DFT results

We ran DFT-r2SCAN on InAu₂ [I4/mcm] and found that its average DOS within approximately ±0.2 eV of the Fermi level is 0.268 states/eV per atom.

When a (101) thin film of Cu₂Pd₃V (t_film ≈ 13 Å, surface ∥ parent {301}_tet, Au replacing the outermost Cu) is calculated with DFT-r2SCAN, the average DOS within approximately ±0.2 eV of the Fermi level is 0.698 states/eV per atom.

When the (100) surface plane of Ga₂IrLa₅ [Pbam] (film 11.9 angstroms in thickness) is calculated with HSE12s, the average DOS within approximately ±0.2 eV of the Fermi level is 0.850 states/eV per atom.

We ran DFT-PBEsol on the (010) surface plane of Fe₃Cr₅ [Cmmm] (film 7.9 angstroms in thickness) (remark: doubtful: the cells may be in different spin or electronic states, so their differences needn't come from the stated change) and found that its average DOS within approximately ±0.2 eV of the Fermi level is 1.026 states/eV per atom, its spin polarization P close to the Fermi level is 7.12 % and its largest local magnetic moment (spin contribution) is 2.594 μ_B.